Li3Ga5N6 (Cm)
functional: HSEsol
calculated band gap Eg: 2.90 eV